Q: What does LAK on r2SCAN geometries give for an O atom (bonded to 1 Ga and 3 Zn; 3.16 Å from the defect) at interstitial H (charge -1; as a hydroxyl; nearest metals Zn at 2.5 Å, Zn at 2.6 Å, In at 2.6 Å, In at 2.8 Å and Ga at 2.9 Å) in amorphous InGaZnO₄ (a-InGaZnO₄) (remark: such values missed their lab check; a learned potential made the glass; metals trap two of the electrons, and in HSE06 such forms are almost never as stable as charge +1; includes a lasting rearrangement of the glass)?
A: The ¹⁷O NMR quadrupolar coupling parameter C_Q is -2.19 MHz.

Q: What does optB88-vdW//rev-vdW-DF2 give for *CCHCH₂CCCH₂CH₂CO → *CCHCHCCCH₂CH₂CO + *H over Ru(0001) (remark: not checked against measurements)?
A: The ΔE_r (each adsorbed species calculated separately) is -0.03 eV.

Task: estimate the r2SCAN+rVV10 result for the reaction O-H* + NbF5 → O-NbF4* + HF (first ligand exchange) on SiO₂(101) (α-cristobalite, 4.9 single silanols/nm²) (1.63 nm² cell).
Answer: top of the slab's occupied states referenced to vacuum before the step -8.31 eV, lowest unoccupied energy level of the starting slab with respect to vacuum -1.59 eV and change in the supercell dipole moment along the outward surface normal from the pre-reaction surface to the TS -0.44 e Å

Q: What does r2SCAN give for a Se-on-O substitution in m-HfO₂ (on the O site with 3 Hf neighbours at a mean 2.08 Å, net spin 1 μB at charge +3 and 0 μB at charge +2) (remark: it has rearranged away from the named sites; one charge is never the lowest (negative U))?
A: The mass-weighted atomic displacement between the relaxed +3 and +2 charge states is 3.31 amu^½ Å and the peak atomic displacement for the +3/+2 charge-state pair is 0.21 Å.

Task: estimate the transition-state theory on rev-vdW-DF2//r2SCAN+rVV10 result for SiCl4 adsorbed on Si(100)-(2×1), with one Cl on each dimer atom (1.18 nm² cell, gas at 10 Pa) (remark: not checked against measurements).
Answer: log10 of the equilibrium fractional coverage of the molecular (non-dissociated) precursor state at 250 °C, ignoring its reactions -10.0

Q: What does r2SCAN + transition-state theory give for an interstitial H2 molecule in amorphous In-Ga-Zn oxide (In:Ga:Zn = 2:1:2) (mean over sites beside voids) (remark: a learned potential made the glass; not checked against measurements)?
A: The log₁₀(k/s⁻¹) of the lowest-barrier H₂ migration hop at 100 °C, q = 0 is 2.5, the log₁₀(k/s⁻¹) of the lowest-barrier H₂ migration hop at 250 °C, q = 0 is 5.4 and the log₁₀(k/s⁻¹) of the lowest-barrier H₂ migration hop at 400 °C, q = 0 is 7.0.

Task: estimate the transition-state theory on optB88-vdW//r2SCAN+rVV10 result for the reaction Mo(CO)6 → Mo(CO)5* + CO* at a full inhibitor layer of butanethiol (bound by BuSH → C4H9S* + ½ H2; 5.9 per nm²), less one molecule per cell, on bare molybdenum(110) (1.54 nm² cell, gas at 10 Pa) (remark: not checked against measurements; a higher saddle may lie on the way; from a constrained structure, not a true saddle; the inhibitors move aside, over an unknown barrier; the product can fall back, so it assumes a further step that takes 1 s; with estimated vibrations).
Answer: log10(r_net / s⁻¹) per site at 150 °C, competing reactions neglected 0.2, log10(r_net / s⁻¹) per site at 250 °C, competing reactions neglected -2.8 and log10(r_net / s⁻¹) per site at 350 °C, competing reactions neglected -4.8

Task: estimate the r2SCAN+rVV10 result for a free-standing Hf₀.₅Zr₀.₅O₂ slab (parent phase: polar orthorhombic Pca21, orientation: (101), cation layers: 8) (polar axis c, Hf and Zr in alternate planes, with 2 × (F⁻ added on the positive face and O replaced by F on the negative face) per 37 Å² cell) (remark: not checked against measurements).
Answer: relative energy of the parent bulk polymorph, referenced to bulk monoclinic P21/c 38.7 meV per cation

Q: What does optB88-vdW//rev-vdW-DF2 give for the reaction Ti(CH3)Cl3(g) + 7/6 Si3H8(g) → TiSi2(s) + 3/2 SiCl2(g) + 25/6 H2(g) + CH4(g) (remark: this method missed its lab check, putting depositions too far uphill)?
A: The electronic energy of reaction is 0.88 eV, the Gibbs reaction energy at 200 °C, all gases at 1 bar each is -1.50 eV, the Gibbs reaction energy at 300 °C, all gases at 1 bar each is -1.96 eV and the Gibbs reaction energy at 400 °C, all gases at 1 bar each is -2.42 eV.